Simulation summary

compound	symmetry	system	theory	remark	result
O migration at Cu(111) (toward the bulk)	-	5.9 at./nm² of adsorbed O (3 per simulation cell), weakest-bound atom migrating from the shallower (≤ 2.15 Å) to the deeper (2.15–4.3 Å) subsurface region, most stable site in each, others as surface spectators	RPBE + harmonic transition-state theory on rescaled rev-vdW-DF2 geometries and vibrations	not checked against measurements; a host atom moved far off its site; the saddle leads to a state with another adatom moved	log10 of the rate constant in s⁻¹ (200 °C) 2.5; log10 of the rate constant in s⁻¹ (300 °C) 4.2; log10 of the rate constant in s⁻¹ (400 °C) 5.4
cubic GaAl₃P₄	No. 215	silver-on-aluminum substitution, alloy with an ordered atomic arrangement	HSE	less sure for a partly filled d or f shell	transition level above valence band (+1/0) 0.20 eV; transition level below conduction band (+1/0) 2.11 eV; transition level above valence band (0/-1) 0.79 eV; transition level below conduction band (0/-1) 1.52 eV; transition level above valence band (-1/-2) 1.20 eV; transition level below conduction band (-1/-2) 1.11 eV
tetragonal Al₂SbAs	No. 115	interstitial phosphorus atom, alloy with an ordered atomic arrangement	DD-RSH-CAM	a lower state may be missing; spin-orbit coupling matters here, and is left out; this method missed its lab check	transition level above valence band (+1/0) 0.50 eV; transition level below conduction band (+1/0) 0.92 eV; transition level above valence band (0/-1) 0.77 eV; transition level below conduction band (0/-1) 0.66 eV
cubic Y₂O₃	No. 206	complex formed by an aluminum-on-yttrium substitution and the oxygen vacancy, charge state +2, at the Y site coordinated by 6 O at 2.25–2.33 Å	r²SCAN	such values missed their lab check, which had only other elements	initial-state Y 3d binding-energy shift from the perfect crystal (one atom 4.4 Å from the defect's centre) 0.42 eV
decomposition step of surface-bound cyclic C(CHO)CHCHCHCH to cyclic C(CO)CHCHCHCH plus adsorbed H on Ir(100)	-	-	harmonic transition-state theory on RPBE//rev-vdW-DF2	-	log10 of the forward rate constant in s⁻¹ (200 °C) 6.6; log10 of the forward rate constant in s⁻¹ (300 °C) 7.7; log10 of the forward rate constant in s⁻¹ (400 °C) 8.5; log10 of the backward rate constant in s⁻¹ (300 °C, per site at unit coverages) 3.0
Cl* on Si-terminated CoSi₂(111) with I preadsorbed at a coverage of 6.3 nm⁻²	-	surface cell area 1.12 nm²	optB88-vdW//rev-vdW-DF2	the same calculation in rev-vdW-DF2 missed its lab check on clean surfaces; the layer has a lower arrangement that the search missed	adsorption energy (negative if bound) -3.06 eV; change in adsorption energy from the clean surface (positive if weaker) 0.10 eV
amorphous ternary oxide containing gallium and zinc in a mole ratio of 1 to 2	-	Ga atom (neighbours O at 1.82, 1.88 and 1.89 Å; H at 1.57 Å; nearest metal Zn at 3.15 Å; 1.57 Å from the defect) at interstitial H (charge -1; as H on metal; nearest metals Ga at 1.6 Å, Zn at 2.9 Å, Zn at 3.1 Å, Ga at 3.2 Å and Zn at 3.4 Å)	HSE06 on r²SCAN geometries	such values missed their lab check; a learned potential made the glass; usually not the lowest form at this charge	quadrupole coupling C_Q of ⁷¹Ga -22.2 MHz; field-gradient asymmetry η 0.42
wurtzite InN	-	arsenic-on-nitrogen substitution, uncharged	GGA-PBEsol	the host's gap nearly or wholly closes in this functional	on-site force constant of As (softest direction) 13.8 eV/Å²; on-site force constant of As (intermediate direction) 13.8 eV/Å²; on-site force constant of As (stiffest direction) 13.9 eV/Å²
transition state for Cl penetration into the Si-terminated NbSi₂(101̄2) surface	-	1.0 × 10¹⁴ Cl atoms/cm², between the preferred subsurface site in the top 2.15 Å and the preferred site 2.15–4.3 Å deep	rev-vdW-DF2	rough, as the saddle is mainly a motion of other atoms; the saddle leads to a state with a displaced host atom	vibrational frequency of Cl in the fixed host (lower of two modes across the path) 216 cm⁻¹; vibrational frequency of Cl in the fixed host (higher of two modes across the path) 257 cm⁻¹
gas-phase abstraction Pt(CH3)2(cod) + Br → Pt(cyclo[CH2CH2CHCHCH2CHCHCH])(CH3)2 + HBr	-	cod: 1,5-cyclooctadiene	ωB97X-D3(BJ)	-	activation entropy at 298 K and 1 bar (from separated reactants, doublet path) -110.8 J/(mol K); zero-point contribution to the activation enthalpy (from separated reactants, doublet path) -19.7 kJ/mol
reaction Ni(dmap)2* → Ni(CH3N(CH3)CH2C(CH3)O)(dmap)* + H* on Ni/Si-terminated NiSi(111) precovered with 3.9 CH3 per nm²	-	1.54 nm² cell, dmap: 1-dimethylamino-2-propoxide	harmonic transition-state theory on RPBE//rev-vdW-DF2	the barrier may be far too high, as the path may not begin at the reactant's lowest pose; the layer rearranges into a higher form than its reference, and a lower one may exist; may be too fast, as any rise to the separated fragments isn't counted	log10 of the reaction probability per collision from the gas (300 °C, if the layer doesn't block it) -29.6
initially unpassivated silicon (111), 2×2 adatom model with rest atoms, after adsorbing 11.7 fluorine atoms per nm²	-	reaction HF(g) → F(surface) + 1/2 H2(g), 1.53 nm² surface cell	HSE06//r²SCAN+rVV10	r2SCAN+rVV10 missed its lab check on metals; a rebuilt layer, which a real surface needn't reach	mean reaction energy (from zero up to this coverage) -1.68 eV